First-principles data

We ran MACE-MPA-0 (machine-learned potential) on Ni5CuSi4 (P4/mmm) and found that its lowest optical phonon at the zone centre (negative if imaginary) is 65.43 cm⁻¹.

We ran PET-OMAD-S (machine-learned potential) on tetragonal vanadium tungsten silicide (VW4Si3) (I4/mcm, No. 140) and found that its lowest optical phonon at the zone centre (negative if imaginary) is 100.9 cm⁻¹.

When Zr4AuCu (I422) is calculated with OFR2, the volume is 20 Å³ per atom.

When tetragonal intermetallic MnMo7 (P4/mmm, No. 123) (+1.6% biaxial strain in the (100) plane) is calculated with SevenNet-l3i5 (machine-learned potential), the volume is 16 Å³ per atom.